According to DFT (r2SCAN), UTl2Na3S6 (C2/m) has an E_form of -1.10 eV/atom. At the r²SCAN+rVV10 level, Tl4NaBr5 (Immm) shows an E_form of -1.08 eV/atom. According to DFT (r2SCAN), ScTbNa2Se4 (P2/m) has an E_form of -1.91 eV/atom. At the DFT (r2SCAN) level, CuTi(PO4)2 (P1) shows an E_form of -2.33 eV/atom.